Calculated properties

When a Bi_Pb center in a sheet of PbFI (+1.5% in-plane biaxial strain, 1 in 8 substituted) is calculated with MACE-MPA-0 (machine-learned potential), the substitutional energy is 1.47 eV.

When a free-standing 2D crystal of ordered In0.5AlGa0.5Se3 (No. 8) (1 ML) is calculated with PBE+D3 (remark: doubtful), the CBM depth below vacuum is 5.28 eV.

We ran r²SCAN on a Zr_Ta center in WC-type TaN (substitution level 1/18) (remark: doubtful) and found that its density of states within about 0.4 eV of the Fermi energy is 0.127 states/eV per atom.

We ran SevenNet-l3i5 (machine-learned potential) on Mn substituting for Co in V3Co (Pm-3n) (1 in 8) and found that its substitutional energy is -0.09 eV.

We ran GGA-PBEsol on the (11-20) surface of TiNbCN (R3m) (9.2 Å film) (remark: doubtful) and found that its density of states within about 0.2 eV of the Fermi energy is 0.326 states/eV per atom.

When a free-standing 2D crystal of MoSeTe (No. 160) (2-layer-thick film) is calculated with GGA-PBEsol (remark: doubtful), the CBM depth below vacuum is 4.67 eV.

When a free-standing 2D crystal of TaAsCl (No. 160) (2-layer-thick film) is calculated with PBE+D3(BJ), the density of states within about 0.2 eV of the Fermi energy is 0.495 states/eV per atom.

When a (100) slab of MnP-type NiSi (film thickness 7.8 Å) is calculated with GGA-PBE (remark: doubtful), the density of states within about 0.2 eV of the Fermi energy is 0.556 states/eV per atom.